{"compound": "Bi1 O8 Pa2 Pm1", "space_group": "Pmmm", "method": "r2SCAN", "remark": "4f levels left out", "formation energy with spin-orbit coupling [eV/atom]": -3.359}
{"compound": "K3 S8 Tm3 U1", "space_group": "R-3m", "method": "r2SCAN+rVV10", "remark": "4f levels left out", "formation energy with spin-orbit coupling [eV/atom]": -2.107}
{"compound": "Ca3 Dy2 N6 U1", "space_group": "C2/m", "method": "r2SCAN", "remark": "4f levels left out", "formation energy with spin-orbit coupling [eV/atom]": -1.704}
{"compound": "Cl3 O6 Pr3 U1", "space_group": "P63/m", "method": "r2SCAN", "remark": "4f levels left out", "formation energy with spin-orbit coupling [eV/atom]": -3.374}